Computed values

S vacancy with added H near the interface of h-BN on monolayer MoS2, within 1L MoS2, 1.5 Å away from interface no. 1 | r2SCAN+rVV10 (remark: one site in one model; includes a wider rearrangement of the stack; a broken-symmetry spin state; not checked against measurements) | binding energy (positive if bound) relative to interstitial H 0.5 Å into the h-BN (Fermi level at the CBM of monolayer MoS2): 1.82 eV